Simulation summary

We ran DFT-r2SCAN on an unsupported 0.78-nm-thick nanosheet with (111) faces, made of ruthenium aluminide (RuAl) [No. 221] (9-atomic-layer slab, Al termination on both surfaces, ordered Cl overlayer adsorbed on the upper one at a coverage of 6.5 atoms/nm²) and found that its height of Cl above the film's highest atom is 1.67 Å, its shortest distance from adsorbed Cl to Al is 2.24 Å and its shortest distance from adsorbed Cl to Ru is 2.53 Å.
We ran DFT-r2SCAN on an unsupported 1.23-nm-thick nanosheet with (111) faces, made of cobalt disilicide (CoSi2) [No. 225] (12 atomic layers thick, terminated on each side by Si 0.77 Å above the next Co plane before relaxation, ordered top-side Cl adsorption at 8.2×10¹⁴ atoms/cm²) and found that its height of Cl above the film's highest atom is 2.06 Å and its shortest distance from adsorbed Cl to Si is 2.06 Å.
We ran DFT-r2SCAN on a free-standing 1.1 nm thick (100) film of Mo [Im-3m] (7 atomic layers, with 10.1 Cl atoms/nm² adsorbed in an ordered layer on the top face) and found that its height of Cl above the film's highest atom is 1.85 Å and its shortest distance from adsorbed Cl to Mo is 2.43 Å.
We ran DFT-r2SCAN on an unsupported 0.64-nm-thick nanosheet with (110) faces, made of IrAl [No. 221] (slab of 3 atomic layers, ordered Cl adlayer (7.9 atoms/nm²) on the top surface) and found that its height of Cl above the film's highest atom is 1.79 Å, its shortest distance from adsorbed Cl to Ir is 2.47 Å, its shortest distance from adsorbed Cl to Al is 2.49 Å and its shortest distance from adsorbed Cl to Cl is 2.99 Å.